| compound | space group | method | volume [Å^3/atom] |
|---|---|---|---|
| orthorhombic LaYO<sub>3</sub> | - | r2SCAN meta-GGA | 15.3 |
| KSnO(AsO4) | Pna21 | HSE06 hybrid DFT | 15.6 |